Computed values

DFT (r2SCAN) run on iridium(IV) oxide (IrO2) (space group P42/mnm), magnesium-for-iridium substitution (Mg(Ir)) finished: Bader charge of Mg = 1.76 e, magnetic moment of Mg = 0 μB, relaxation volume = -0.8 Å³, shortest Mg-O distance = 2.01 Å